First-principles data

rhombohedral AcGaO₃ (space group R-3c) by r2SCANh => heat of formation -3.0 eV per atom
orthorhombic TaWPS (space group Pmm2) by DFT-r2SCAN => density 11.87 g cm⁻³, ΔE vs. competing phases 261 meV per atom, atomization energy per atom 6.16 eV per atom, DOS at EF 0.49 per eV per atom
chalcopyrite BeGeAs₂ by AMSET without the carriers' screening of phonons (r2SCAN's bands fitted to HSE06's, with spin-orbit coupling) => Fröhlich scattering fraction for electrons in the impurity-free crystal at 600 K 94 %, n-type power factor anisotropy at 600 K (AMSET, best-axis peak over worst-axis value at the same doping) 1.5, n-type PF_max at 600 K (AMSET, best axis) 39.3 μW/(cm K²), electrical conductivity σ calculated with AMSET for 10¹⁹ cm⁻³ electron doping at 600 K 192 S/cm, μe (n = 10¹⁹ cm⁻³, 600 K, AMSET) 120 cm² V⁻¹ s⁻¹
hexagonal Hf₅OsGe₃ (space group P6₃/mcm), gap: HSE06, wavelength: 365, period: 100, width: 30, height: 150 by Meep, on PBEsol => wire-grid polarizer extinction ratio at 365 nm 34.7 dB, pass-axis transmittance of the wire grid at 365 nm 65 %
orthorhombic ScMo₂C₂H (space group Immm) by DFT-PBEsol => shear modulus of elasticity 136 GPa, Young's modulus (Y) 338 GPa
monoclinic HgCd₂ZnSb₄ (space group P2₁), temperature: 600, bands: hse06, carriers: holes, doping: 19 by r2SCAN's bands fitted to HSE06's (with spin-orbit coupling) => Eg of the adopted band structure in HSE06 with spin-orbit interaction 0.33 eV
monoclinic Na₂ZnSn₄Ge (space group Cc), temperature: 300 by Boltzmann equation in PBEsol => isotropic average of κph at room temperature from the Peierls-Boltzmann equation at the PBEsol level 0.78 W/m·K, lattice thermal conductivity along the least conductive direction at room temperature (BTE, PBEsol) 0.72 W/m·K, κL,max/κL,min at room temperature from the PBEsol phonon BTE 1.15, average phonon linewidth-to-frequency ratio at room temperature from the Boltzmann transport equation with PBEsol 3.90 %, fraction of lattice thermal conductivity due to wave-like tunneling at room temperature from the Boltzmann transport equation with PBEsol 21.00 %
monoclinic Te₅S (space group C2), temperature: 600, bands: hse06, carriers: electrons, doping: 19 by AMSET without the carriers' screening of phonons (r2SCAN's bands fitted to HSE06's, with spin-orbit coupling) => Fröhlich scattering fraction for electrons in the impurity-free crystal at 600 K 73 %, polar optical phonon scattering rate of electrons in the pure crystal at 600 K 38.2 per ps, electrical conductivity σ calculated with AMSET for 10¹⁹ cm⁻³ electron doping at 600 K 136 S/cm, n-type Seebeck coefficient S (10¹⁹ cm⁻³, 600 K, AMSET) -305 μV/K